Calculated properties

compound; symmetry; case; functional; remark; result
SrMgPt2Zn; I-4m2; Y substituting for Sr, 1 in 5; r2SCAN+SOC; -; density of states within about 0.4 eV of the Fermi energy 0.362 states/eV per atom
MgCd₅S₂Se₄; R3, rhombohedral; neutral missing sulfur atom (next to 4 Cd), 24-atom supercell, elemental reference states; hybrid DFT (HSE06); doubtful: it includes the strain energy of another functional's geometry; ΔEf 3.17 eV
RbKNaSb; P-3m1; As substituting for Sb, 1 in 8; DFT (r2SCAN); -; energy of substitution 0.39 eV
Pd₃Au₄Cu; C2/m, monoclinic; -; r2SCAN+SOC; doubtful: it includes the strain energy of another functional's geometry; formation energy -0.12 eV atom⁻¹